Calculated properties

PBEsol run on TaMo2BC (Pmc21) (remark: doubtful: the cell and its end members may not have kept one structure) finished: mixing energy relative to TaMo2B2 and TaMo2C2 in the P4/mbm structure = 49.71 meV atom⁻¹